Computed values

amorphous SiO2 surface at a coverage of 4.1 OH per nm², surface O atom (bonded to Si, and to Hf of the adsorbate; 0.4 Å below the adsorbate-free surface's top heavy atom) beside the adsorbed product of the step O-H* + Hf(NEtMe)4 → O-Hf(NEtMe)3* + HNEtMe, coverage 0.69 per nm²; r²SCAN on r²SCAN+rVV10 geometries (remark: one small patch, and a learned potential made the glass; the surface is metastable, as it has a lower form; the product may have lower forms); Bader charge of O (ground state): -1.49 e; Bader charge of O (with the core hole, counting its charge): -0.84 e
monoclinic HfO2, native O interstitial, charge +2, atom: O with 2 O at 1.47 to 1.51 Å and 2 Hf at 2.27 to 2.60 Å, part of the defect; DFT (r2SCAN); Bader charge of O (ground state): -0.15 e